Computed values

| Formula | Symmetry | System | Method | Remark | Result |
|---|---|---|---|---|---|
| the reaction Ru(chd)(CO)3* → Ru(chd)(CO)2* + CO* on Ru(0001) precovered with 7.5 CO per nm² | - | 1.59 nm² cell, chd: 1,3-cyclohexadiene | harmonic transition-state theory on optB88-vdW//rev-vdW-DF2 | the same calculation in rev-vdW-DF2 missed its lab check on clean surfaces' barriers; may be too fast, as any rise to the separated fragments isn't counted | log10 k_f(200 °C) in s⁻¹ 11.5; log10 k_f(300 °C) in s⁻¹ 11.9; log10 k_f(400 °C) in s⁻¹ 12.1; log10 of the reactive sticking probability at 300 °C, assuming no blocking by the layer 0.0 |
| HfO2 | Pca21 | N on O's site next to Y on Hf's site, in its lowest form at each charge | HSE06 hybrid DFT | the supercell may bias an open shell's anisotropy; not checked against measurements | (+1/0) charge transition level above the VBM at -1.5% hydrostatic volume change 1.954 eV; (+1/0) charge transition level above the VBM at +1.5% hydrostatic volume change 2.003 eV; thermodynamic transition level ε(+1/0) relative to the valence band maximum under -2% biaxial strain in the (001) plane 1.848 eV; thermodynamic transition level ε(+1/0) relative to the valence band maximum under +2% biaxial strain in the (001) plane 2.078 eV; thermodynamic transition level ε(+1/0) relative to the valence band maximum, uniaxial stress along [100] giving -1% strain 1.927 eV; thermodynamic transition level ε(+1/0) relative to the valence band maximum, uniaxial stress along [100] giving +1% strain 2.023 eV |
| hydroxylated α-cristobalite SiO2(101) (single silanols, 4.9 OH/nm²) | - | band of the C-H stretch of CH3 bonded to N (the lower in wavenumber of 2 such; 4 modes per cell) at the reacting site after the step O-SiMe3* + Sn(NMe2)4 → O-Sn(NMe2)3* + SiMe3(NMe2) (earlier: SiMe3(NMe2) binds at O-H and loses NMe2 as HNMe2), supercell cross-section 1.6 nm² | r²SCAN+rVV10 | the product may have lower forms | average length of the stretching bonds 1.101 angstrom; longitudinal Cartesian force constant between the bonded atoms 27.4 eV/Å² |
| amorphous oxide with a metal composition of In:Ga:Zn = 3:1:2 | - | H atom (neighbours In at 1.82 Å (which has 4 O), Zn at 1.98 Å (5 O); nearest O at 2.65 and 2.67 Å) at interstitial H (charge -1; as H on metal; nearest metals In at 1.8 Å, Zn at 2.0 Å, Ga at 2.7 Å, In at 2.8 Å and Zn at 2.9 Å) | LAK on r²SCAN geometries | such values missed their lab check, which had only other elements; a learned potential made the glass; usually not the lowest form at this charge; includes a lasting rearrangement of the glass | ²H quadrupole coupling constant C_Q 0.042 MHz; EFG asymmetry parameter η 0.32 |
| scission of surface-bound RhCl(PF3)2 into surface-bound RhCl(PF3) and PF3 on Rh(211) predosed with B to 11.2 atoms/nm² | - | cell cross-section 1.78 nm^2 | optB88-vdW//rev-vdW-DF2 | the same calculation in rev-vdW-DF2 missed its lab check on clean surfaces' barriers; the surface itself rearranges; a bond is so stretched that an adsorbate may be little more than its pieces; it may split as it lands | activation energy from the adsorbed reactant 0.09 eV |
| alpha-Al2O3 | R-3c | Zr on Al's site next to Zr on Al's site, charge 0, atom: Zr with 6 O at 2.07 to 2.17 Å and 1 Zr at 2.61 Å, part of the defect | r²SCAN ΔSCF | such values missed their lab check, which had only other elements; the ground state's spin is unsure | Zr 3d BE shift due to initial-state effects, relative to the Zr-on-Al defect at q = +1 -2.74 eV |
| NH2O⁻-induced splitting of the Si–N bond of the water-solvated silicon nitride cluster Si(NH2)3-N(SiH3)2 | - | 3 extra explicit H2O, [etchant] = 1 M, associative pathway | r²SCAN-D4/SMD//B3LYP-D4 | this method missed its lab check | G(product complex) − G(separated reactants) at 25 °C -20.7 kJ/mol |
| second activated complex formed as H3PO4 splits the silicon–oxygen bond of Si(OH)2F-OSi(OH)3 (a cluster mimicking SiO2) in aqueous solution | - | 6 further explicit waters, etchant at 1 mol/L, associative path; at this point: H transfer | B3LYP-D4/C-PCM | - | Si–O distance to the leaving group 1.853 angstrom; magnitude of the imaginary vibrational frequency 373 cm-1 |
| clean Mo(110) | - | S atom (bonded to 4 Mo of the surface) of reacted SF4 (split into S (on Mo) and 4 × F (on Mo)), areal coverage of 0.89 per square nanometer | r²SCAN ΔSCF on r²SCAN+rVV10 geometries | its lab check passed, but had no case like this; other products may be lower | S 2p3/2 core-level binding energy relative to E_F (calibrated against one experimental peak) 161.57 eV |
| amorphous oxide with a metal composition of In:Ga:Zn = 2:1:2 | - | Zn atom (neighbours O at 2.03, 2.06, 2.19 and 2.50 Å; H at 1.57 Å; nearest metal Zn at 2.72 Å; 1.57 Å from the defect) at interstitial H (charge -1; as H on metal; nearest metals Zn at 1.6 Å, Ga at 2.9 Å, In at 3.0 Å, Zn at 3.0 Å and In at 3.5 Å) | LAK on r²SCAN geometries | such values missed their lab check; a learned potential made the glass; usually not the lowest form at this charge | ⁶⁷Zn C_Q -34.5 MHz; EFG asymmetry parameter η 0.69 |
| fcc Ag Σ11 (113)[1-10] symmetric tilt grain boundary containing B solute | - | most energetically favourable site, 1 impurity atom per 0.70 nm² | r2SCAN meta-GGA | - | smallest B-Ag spacing around the B solute 2.27 angstrom; Q_Bader(B solute) -0.13 e; volume of the Voronoi polyhedron around the B solute 11.1 Å3 |
| zinc-blende ZnS | F-43m | interstitial Ni | DD-RSH-CAM | a lower state may be missing; this method missed its lab check on levels | ZPL position for electron capture by a center of charge +2 2.38 eV; Franck-Condon shift d_FC for capture of an electron by a center of charge +2 0.43 eV; mean energy of the phonons coupled to electron capture by a center of charge +2 29 meV; lower bound on the Huang–Rhys factor S for electron capture in charge state +2 14.7; classical electron capture barrier ΔE_b (initial charge +2) 2.25 eV; vertical emission energy for radiative electron capture by the +2 state 1.96 eV |
| Si2N2O in non-crystalline form | - | reaction Si-O + H2S → Si-SH + H-O of one molecule with one Si-O bond, at the bond with the lowest TS energy found | r²SCAN on r²SCAN+rVV10 geometries | barely checked against measurements; a learned potential made the glass; probably about 0.2 eV too low, to judge by coupled cluster on molecules; the attacked bond doesn't fully break | barrier to reaction from the molecule's energetically most favourable state beside the bond 0.58 eV |
| clean Ta(110) | - | ordered monolayer of the alkyne C8H6 (R-C≡CH → RCC* + ½ H2, R = phenyl) | BEEF-vdW on rev-vdW-DF2 geometries | this kind of calculation missed its lab check | molecular areal density of lowest energy per molecule (candidates 3.72, 4.35 and 5.21) 3.72 molecules/nm² |
| Si(111), with one OH on each top Si atom | - | ordered monolayer of the aminosilane C8H21NSi (O-H* + R-SiMe2(NMe2) → O-SiMe2R* + HNMe2, R = butyl), 1-molecule cell, 2.61 molecules/nm² | BEEF-vdW on rev-vdW-DF2 geometries | not checked against measurements | monolayer formation energy per molecule from the uncoated substrate and the vapor (negative values favorable) -0.91 eV |
| H-covered 4H-SiC(11-20) | - | reaction Al(CH3)3(g) + H* → Al(CH3)2* + CH4(g) (exchange with a surface group; the two bonds swap partners) at a surface Si atom, 1.07 nm² cell | HSE06-D3(BJ)//r²SCAN+rVV10 | not checked against measurements | ΔE_ads of the pre-reaction complex (negative when bound) -0.77 eV; energy of the separated products relative to the separated reactants -0.38 eV; energy of the adsorbed products relative to the separated reactants, prior to desorption -0.58 eV; energy change on desorption of the product molecule (adsorbed → gas) 0.20 eV |